Computed values

| Crystal | Space group | System | Functional | Result |
|---|---|---|---|---|
| Ba2O | R-3m, no. 166 | NM calculation | hybrid DFT (HSE06) | formation energy -1.51 eV per atom |
| LiNbO3-type PbZnO3 | R3c | - | DFT (r2SCAN) | bulk modulus 149 GPa |
| CdZnGe2P4 | I-4 | - | G0W0@r2SCAN, with spin-orbit coupling where it matters, at 300 K | density-of-states mass of the electrons by G0W0 0.48 mₑ |
| YAlN2 | Pmc21 | - | hybrid DFT (HSE06) | computed band gap 2.66 eV |
| Nb3Se2 | I4/mmm, no. 139 | - | phonons alone in PBEsol, at 300 K | mean free path of electrons at 300 K 8.2 nm |
| SrCu2GeSe4 | Ama2, no. 40 | - | r2SCANh | formation energy -0.86 eV per atom |
| Tl2SnO3 | Pnma, no. 62 | - | HSE06, on the structure from r2SCANh | electronic permittivity in HSE06 6.18 |
| K3V3O8 | P-3m1, no. 164 | - | r2SCAN+U | volume 14.5 Å³ per atom |
| Gd2Ni7 | R-3m, no. 166 | - | DFT (r2SCAN) | shear modulus 62 GPa; Young's modulus 162 GPa |
| GaGe2Sb | I-42d, no. 122 | - | Boltzmann equation in r2SCAN+rVV10 | share of the lattice thermal conductivity that is tunnelling between modes in r2SCAN with dispersion forces at 300 K 0.87 %; mean width of the phonons, as a share of their frequency, in r2SCAN with dispersion forces at 300 K 0.6 % |
| ZnBe3Se4 | P-43m, no. 215 | - | hybrid DFT (HSE06) | computed band gap 3.54 eV |
| ZnInAsSe | Pmn2_1, no. 31 | - | DFT (r2SCAN) | magnetic moment 0.00 μB per atom |
| Sr2AlTaO6 | P4/mmm, no. 123 | gap: own, wavelength: 589, thickness: 500 | r2SCAN with independent particles and r2SCAN0's gap | spread of the onset of absorption between polarisations 0.03 eV; absorption coefficient at 589 nm 0.00 per μm; limiting solar efficiency of a film 500 nm thick 0.0 %; electronic permittivity by independent particles 3.69; Abbe number 49.3 |
| La4MgMo2O12 | C2/m, no. 12 | - | DFT (r2SCAN) | bulk modulus 120 GPa |
| BaCu2O2 | I4_1/amd, no. 141 | temperature: 300 | Boltzmann equation in PBEsol | mean lattice thermal conductivity at 300 K by the Boltzmann equation in PBEsol 2.10 W/(m K); lattice thermal conductivity in its worst direction at 300 K by the Boltzmann equation in PBEsol 1.79 W/(m K); ratio of the best direction's lattice thermal conductivity to the worst's at 300 K by the Boltzmann equation in PBEsol 1.25; mean width of the phonons, as a share of their frequency, at 300 K by the Boltzmann equation in PBEsol 5.32 %; share of the lattice thermal conductivity that is tunnelling between modes at 300 K by the Boltzmann equation in PBEsol 13.57 % |
| ScSbTe3 | R3m, no. 160 | - | r2SCAN+rVV10 | formation energy -0.77 eV per atom |